When an O atom (bonded to 1 In, 1 Ga and 2 Zn; 3.65 Å from the defect) at interstitial H (charge +1; as a hydroxyl; nearest metals Zn at 2.4 Å, Zn at 2.4 Å, In at 2.5 Å, In at 2.6 Å and In at 2.7 Å) in a-In–Ga–Zn–O with cation ratio In:Ga:Zn = 2:1:3 is calculated with HSE06 on r²SCAN geometries (remark: such values missed their lab check; a learned potential made the glass; the sign means little, as η is near 1), the C_Q(¹⁷O) is 1.84 MHz.
When the Ag(i) defect in rhombohedral lanthanum aluminium oxide is calculated with DD-RSH-CAM (remark: a further charge may be stable; a lower state may be missing; the guest may have taken a host atom's site; this method missed its lab check), the lowest value of q among the stable charge states is -1 e.
We ran r²SCAN+rVV10 on a 6-atom Co cluster on bare monoclinic ZrO2(-111) (unreacted with the surface) (remark: this method missed its lab check; the flat form isn't level) and found that its flat-lying to heaped or upright conversion energy is -0.25 eV.
When C replacing O near the amorphous SiO2/amorphous InGaZnO4 interface (structural model 2) (6.6 Å into the a-InGaZnO4 from interface 1) is calculated with HISS (remark: one site in one model; shallow levels aren't counted; includes a wider rearrangement of the stack), the stable charge state at the a-InGaZnO4 VBM is 6 e.
We ran G0W0@ωB97X-D3(BJ)//ωB97X-D3(BJ) on gaseous GaMe2(nPr) (name: dimethyl(propyl)gallium) (remark: not checked against measurements) and found that its binding energy of occupied level 8, counted from the highest, with levels of like energy grouped is 15.1 eV, its binding energy of occupied level 9, counted from the highest, with levels of like energy grouped is 15.6 eV, its binding energy of occupied level 10, counted from the highest, with levels of like energy grouped is 19.2 eV, its binding energy of occupied level 11, counted from the highest, with levels of like energy grouped is 21.6 eV, its binding energy of occupied level 12, counted from the highest, with levels of like energy grouped is 21.9 eV and its binding energy of occupied level 13, counted from the highest, with levels of like energy grouped is 25.0 eV.
When the reaction TaF5* + H* → TaF4* + HF* on Al-terminated Al3Ta(110) precovered with 17.2 H per nm² (periodic surface cell of 1.4 square nanometres) is calculated with r²SCAN+rVV10//rev-vdW-DF2 (remark: the same calculation in rev-vdW-DF2 missed its lab check on clean surfaces' barriers; the surface itself rearranges; the barrier may be too high, as the path starts above the reactants' lowest state; the layer rearranges into a higher form than its reference, and a lower one may exist; the search may have missed a lower arrangement of the layer; may include a further rebuilding of the surface; only an estimate, as no saddle converged), the Ea relative to separately adsorbed reactants is 4.49 eV.
When Sr4Ti3O10:Sn (Ruddlesden-Popper structure, 2 Sn in place of Ti per 2 f.u.) (lowest arrangement found, stress-free, space group Cmce, the ideal Ruddlesden-Popper cell's axes a ≤ b) is calculated with r²SCAN+rVV10 (remark: this method missed its lab check; the Ruddlesden-Popper cell can't hold tilts that may lower it; functionals give different space groups), the a-axis soft-mode frequency is 77 cm⁻¹, the frequency of the b-polarised soft phonon is 77 cm⁻¹, the soft-mode wavenumber along c is 183 cm⁻¹, the relative contribution of the soft mode to the lattice dielectric constant along a is 0.22, the soft-mode fraction of the ionic dielectric constant along b is 0.22 and the soft-mode share of the c-axis lattice permittivity is 0.17.
We ran r²SCAN on a free-standing [110] NW (diameter 1.65 nm) of moly disilicide (MoSi2) in I4/mmm (longitudinal transport at 300 K, one 72-atom Mo24Si48 unit per period) (remark: not checked against measurements) and found that its G_ball (ΔEF = +0.2 eV) is 7.06 G₀.
We ran a mean-field microkinetic model on RPBE//rev-vdW-DF2 (worse than guessing on published processes) on Mo thermal ALD process MoBr4/O2/NH3 on Mo(110) (doses: 10 Pa for 2 s then 100 Pa for 10 s then 100 Pa for 10 s, with 5 s purges) (remark: this model missed its lab check; saturation is unsure, as dense layers rebuild the surface; no growth of Mo; that may be false, as this functional puts deposition too far uphill; not yet steady) and found that its net number of Mo atoms deposited per unit area per cycle at 300 °C is -0.0086 atoms/nm².
When Ir(acac)(CO)2 adsorbed on Ir(211) precovered with 1.6 acac per nm² (1.82 nm² cell, acac: acetylacetonate) is calculated with RPBE//rev-vdW-DF2 (remark: the same calculation in rev-vdW-DF2 missed its lab check on clean surfaces; the layer rearranges into a higher form than its reference, and a lower one may exist; the layer has a lower arrangement that the search missed; the search may have missed a lower arrangement of the layer), the ΔE_ads (negative for stable adsorption) is -0.53 eV and the change in adsorption energy relative to the clean surface (positive = weaker binding) is 1.45 eV.
We ran DD-PBE0 on HSE06 geometries on a nearest-neighbor Hf(Al)–v(N) pair in wurtzite aluminium nitride (charge 0, spin 1, about Cs symmetry, nucleus: N with 4 Al at 1.90 to 1.93 Å and 1 Hf at 2.90 Å, 2.9 Å from the atom with the most spin) and found that its ¹⁴N isotropic hyperfine coupling constant is 10.8 MHz, its ¹⁴N dipolar HFCC A_dip (A∥ = A_iso + 2A_dip) is 1.11 MHz, its ¹⁴N NQCC is 0.59 MHz and its Voronoi atomic spin population ρ is 0.061 electrons.
We ran PBEsol on HSE06 geometries on La on Hf's site next to W on Hf's site in monoclinic HfO2 in P21/c (charge -1, spin 1, about C1 symmetry, nucleus: Hf with 7 O at 1.98 to 2.35 Å, 3.46 Å from the atom with the most spin) and found that its Voronoi atomic spin population ρ is 0.021 electrons.
We ran PBE0-D3(BJ)/SMD//B3LYP-D4 on HO2⁻-mediated Ge–H bond oxidation of the SiGe model cluster Ge(GeH3)(SiH3)2–H in aqueous solution (3 additional explicit water molecules, 1 M etchant, single-step oxidation) (remark: this method missed its lab check; the change with temperature is unreliable; ωB97M-V's barriers for Ge and SiGe are far above those from measured etch rates) and found that its log10 of the per-bond transition state theory rate in s⁻¹ at 80 °C in 1 M etchant is -4.0.
When the homogeneous gas reaction RuOF4 + SiH4 → RuH(SiH3O)F4 (addition route) is calculated with ωB97X-D3(BJ) (remark: spin-contaminated; a species has a lower, rearranged form), the ΔrS(298 K, 1 bar) is -90.0 J/(mol K) and the zero-point energy difference (products minus reactants) is 0.4 kJ/mol.
When the band of the antisymmetric Hf-Cl stretch of Cl bonded to Hf (one mode per cell) at the reacting site after the step Mg-O-H* + HfCl4 → Mg-O-HfCl3* + HCl (earlier: MgCp2 binds at O-H and loses Cp as CpH, then H2O replaces the grafted group's Cp with OH, releasing CpH) on α-cristobalite SiO2(101) slab bearing 4.9 single silanols (≡Si-OH) per square nanometer of surface (slab model with a cell area of 1.6 nm²) is calculated with r²SCAN+rVV10 (remark: such values missed their lab check in r2SCAN+rVV10; the product may have lower forms; less sure, as it couples to atoms that were held), the harmonic vibrational wavenumber ν̃ is 385 cm⁻¹ and the vibrational wavenumber in the harmonic approximation with hydrogen exchanged for deuterium is 384 cm⁻¹.
When a Zn atom (bonded to 3 O and 1 H; to 5 O without the defect; 1.70 Å from the defect) at interstitial H (charge -1; as H on metal; nearest metals Zn at 1.7 Å, Zn at 1.7 Å, Ga at 2.9 Å, Zn at 3.1 Å and Ga at 3.4 Å) in amorphous In-Ga-Zn oxide (In:Ga:Zn = 1:3:6) is calculated with r²SCAN (remark: not checked against measurements; a learned potential made the glass; usually not the lowest form at this charge; without the cell's charged background, about 0.2 eV higher per unit of positive charge; with the core hole its sign may differ), the Zn 1s XPS binding energy shift (initial-state approximation) referenced to the mean of all Zn sites in the defect-free film is 0.38 eV and the initial-state Zn 1s core-level binding energy shift relative to the same atom in the defect-free structure is 0.27 eV.
We ran r²SCAN on the Mg(Ta) defect in ditantalum carbide (Ta2C) in P-3m1 and found that its Mg Bader charge is 1.62 e, its Mg site moment, m(Mg) is 0 μ_B, its defect relaxation volume is 0.6 Å³ and its d_min(Mg-C) is 2.29 Å.
When the elementary step Rh(cyclo[CCHCHCHCH])(COD)* → Rh(COD)* + cyclo[CCHCHCHCH]* over Rh(100) (cod: 1,5-cyclooctadiene) is calculated with harmonic transition-state theory on RPBE//rev-vdW-DF2, the log10 of the reverse rate constant in s⁻¹ at 300 °C, per site at unit coverages is 10.2.
We ran HSE06+D3(BJ)//r²SCAN+rVV10 on In_4 on bare wz-ZnO(10-10) (best structure from the search, no reaction with the substrate) (remark: the same calculation in r2SCAN+rVV10 missed its lab check; the program warned about an electronic state) and found that its Eb/n relative to isolated adatoms (positive = attractive) is 0.32 eV.
When substitutional Cl (for Ni) at the NiAl/wurtzite-AlN (110)/(000-1) coincidence interface, AlN N-terminated (A = 0.93 nm² per solute, coincidence lattice of 8:11 surface meshes, azimuthal rotation 12.4°, AlN strained by 3.7% and -2.7%) is calculated with RPBE (remark: not checked against measurements; an idealized interface, with no sites tried inside the AlN; the solute relaxes over 1 Å off that site), the solute segregation energy to the energetically preferred site from a substitutional site in bulk NiAl (negative if bound) is -2.99 eV.
We ran r²SCAN on Si on Y's site next to interstitial O in cubic Y2O3 in Ia-3 (in its lowest form at each charge) (remark: not checked against measurements) and found that its lowest of the three principal elastic dipole components, charge +1, Fermi level pinned to the VBM (positive = lattice dilation) is -7.2 eV, its middle of the three eigenvalues of the elastic dipole P, charge state q = +1, Fermi level pinned at the VBM, P > 0 for expansion is -3.4 eV and its maximum eigenvalue of the elastic dipole tensor Pij for q = +1 and EF = E_VBM (positive = expansive) is 0.5 eV.
We ran r²SCAN on an O atom (bonded to 3 Ga; 3.01 Å from the defect) at interstitial H (charge -1; as a hydroxyl; nearest metals Zn at 2.6 Å, Ga at 2.6 Å, Zn at 2.7 Å, Zn at 2.8 Å and Ga at 2.9 Å) in amorphous gallium zinc oxide with an atomic Ga:Zn ratio of 1:1 (remark: such values missed their lab check; a learned potential made the glass; metals trap two of the electrons) and found that its C_Q(¹⁷O) is 5.45 MHz and its asymmetry parameter of the nuclear quadrupole interaction is 0.73.
We ran ωB97X-D3(BJ) on the transition state of the gas-phase protolysis SiH(N(CH3)2)3 + HCl → SiCl(N(CH3)2)3 + H2 (singlet path) and found that its absolute frequency of the imaginary mode is 482 cm⁻¹, its silicon–hydrogen interatomic distance for the additional bond joining the reactants is 1.94 Å, its MBO(Si–H) for the additional bond between reactants 1 and 2 is 0.17 and its Hirshfeld fragment charge (first reactant) is 0.33 e.
We ran LAK on r²SCAN geometries on an O atom (bonded to 1 In and 3 Zn; 3.49 Å from the defect) at an O vacancy holding two H (charge +2; as one H on metal and a hydroxyl; the missing O was bonded to 3 In and 1 Zn; nearest metals Zn at 1.9 Å, In at 2.1 Å, In at 2.2 Å, Ga at 3.7 Å and In at 3.8 Å) in amorphous In-Ga-Zn oxide (In:Ga:Zn = 2:1:2) (remark: such values missed their lab check; a learned potential made the glass) and found that its C_Q(¹⁷O) is -1.62 MHz.
We ran HSE06 on V_O in amorphous In-Ti-O (In:Ti = 5:1 at. ratio) (Fermi level at the conduction band minimum (CBM), statistics over 19 possible electron trap sites) (remark: a learned potential made the glass; not checked against measurements; single trapped electrons weren't searched, and may be lower in hybrids) and found that its fraction of sites where charge state +2 has the lowest formation energy is 89 % and its fraction of sites where charge state 0 has the lowest formation energy is 11 %.
We ran r²SCAN+rVV10 on an isolated (0001)-oriented La2O3 film with 4 cation layers, taken from the hexagonal P-3m1 structure (1 exchanges of one O for 2 Cl on each face per 53 Å² cell, 2×2 supercell, hkl referred to 3.9 × 3.9 × 6.1 Å) (remark: not checked against measurements; the film left that phase as it relaxed, and what it became depends on the search) and found that its mean bond distance from surface Cl to its 3 nearest-neighbor cations is 2.99 Å, its average net atomic charge (Bader) of surface chlorine with 3 cation neighbors is -0.76 e, its mean bond distance from surface O to its 3 nearest-neighbor cations is 2.28 Å, its average net atomic charge (Bader) of surface oxygen with 3 cation neighbors is -1.32 e, its mean bond distance from surface O to its 4 nearest-neighbor cations is 2.46 Å and its average net atomic charge (Bader) of surface oxygen with 4 cation neighbors is -1.37 e.
We ran LC-ωPBE-D3(BJ)/SMD//B3LYP-D4 on the cleavage of the Si–O bond by H3PO4 in water for the SiH(GeH3)2-OH cluster model of SiGe (3 extra explicit H2O, [etchant] = 1 M, direct route, no adduct) (remark: this method missed its lab check; the change with temperature is unreliable) and found that its log10 of the per-bond transition state theory rate in s⁻¹ at 80 °C in 1 M etchant is 3.4 and its log10 of the per-bond transition state theory rate in s⁻¹ at 160 °C in 1 M etchant is 3.4.
When the reaction AlH3(N(CH3)3)* → AlH3* + N(CH3)3* on Al-terminated θ-CuAl2(001) precovered with 3.3 (Cp) per nm² (1.83 nm² cell) is calculated with rev-vdW-DF2 (remark: this method missed its lab check on clean surfaces' barriers; the barrier may be far too high, as the path may not begin at the reactant's lowest pose; the saddle has no imaginary mode on a rigid slab; the surface itself rearranges; the layer rearranges into a higher form than its reference, and a lower one may exist; the search may have missed a lower arrangement of the layer; any barrier to entering the layer is left out), the TS energy vs. gas-phase reactant is -0.01 eV.
We ran r²SCAN+rVV10 on Al,Cl-codoped t-ZrO2 (P42/nmc) with 6.25% Al on the cation sublattice and 3.12% Cl on the anion sublattice (zero stress, one Zr30Al2O62Cl2 special quasirandom structure (SQS)) and found that its cell volume normalised by the number of cation sites is 34.14 Å³.
When TiBr4 on Al-terminated Al3Ti(110) with 7.1 preadsorbed CH3 per nm² (periodic surface cell of 1.4 square nanometres) is calculated with rev-vdW-DF2 (remark: an adsorbed state may be short-lived; the layer has a lower arrangement that the search missed; the search may have missed a lower arrangement of the layer; the layer is metastable), the work function shift upon adsorption is 0.15 eV and the highest harmonic vibrational frequency of the adsorbate is 383 cm⁻¹.
We ran r²SCAN on HSE06 geometries on a nearest-neighbor Al(C)–B(C) pair in carbon (C) in Fd-3m (charge -1, spin 1/2, about C3v symmetry, nucleus: C with 3 C at 1.50 to 1.51 Å and 1 Al at 1.78 Å, 2.98 Å from the atom with the most spin, mean of 3 alike) (remark: in a test radical the isotropic part was over 25% off the all-electron value) and found that its ¹³C isotropic hyperfine parameter a_iso is 10.6 MHz and its b(¹³C) (where A∥ = a + 2b) is 3.24 MHz.
When the Cr(Ir) defect in iridium(IV) oxide (IrO2) in P4_2/mnm (chemical potentials bounded by the elemental phases or spontaneous vacancy formation, competing compounds not considered) is calculated with RPBE on r²SCAN geometries (remark: not checked against measurements), the dissolution energy of Cr from bulk Cr (Ir-rich) is -3.44 eV and the dissolution energy of Cr from bulk Cr (O-rich) is -5.27 eV.